compound	space group	functional	shear modulus of elasticity [GPa]	Young's modulus of elasticity [GPa]
Be2AuAlO4	P-3m1	r2SCAN	107	274